{"compound": "an adatom of Sc on free-standing monolayer 2H-MoTe2", "method": "rev-vdW-DF2", "remark": "the same atoms are lower as another defect; not checked against measurements", "neutral formation energy referenced to hcp Sc [eV]": 2.38}
{"compound": "amorphous-phase Ga2O3", "system": "Ga atom (bonded to 4 O; 2.88 Å from the defect) at interstitial H (charge +1; as a hydroxyl; nearest metals Ga at 2.3 Å, Ga at 2.4 Å, Ga at 2.4 Å, Ga at 2.5 Å and Ga at 2.9 Å)", "method": "HSE06 on r2SCAN geometries", "remark": "such values missed their lab check; a learned potential made the glass", "quadrupole interaction constant C_Q of the ⁷¹Ga nucleus [MHz]": 18.9}